La2TiZnSb2O2 (P-4m2); SevenNet-l3i5 (machine-learned potential) (remark: without LO-TO splitting); top zone-centre optical mode 375 cm⁻¹
ordered Sn0.125Si0.875 (P-4m2), lattice fixed to that of GeSi7; SevenNet-0 (machine-learned potential) (remark: without LO-TO splitting); top zone-centre optical mode 451 cm⁻¹
Be2ZnHg5S8 (C2); MACE-MPA-0 (machine-learned potential) (remark: without LO-TO splitting); top zone-centre optical mode 479 cm⁻¹
C14H24N2NiO15P4 (C2/c); r²SCAN+rVV10 (remark: without LO-TO splitting); top zone-centre optical mode 3445 cm⁻¹
CsSrH3 (Pm-3m); r2SCAN (remark: without LO-TO splitting); top zone-centre optical mode 1046 cm⁻¹
Bi4Sb2Se3 (P-3m1); MACE-MPA-0+D3(BJ) (machine-learned potential) (remark: without LO-TO splitting); top zone-centre optical mode 145 cm⁻¹
Ca2LuNi7P3 (I-4m2); MACE-MPA-0 (machine-learned potential) (remark: without LO-TO splitting); top zone-centre optical mode 342 cm⁻¹
TiFeNiZn (F-43m); PBEsol (remark: without LO-TO splitting); top zone-centre optical mode 268 cm⁻¹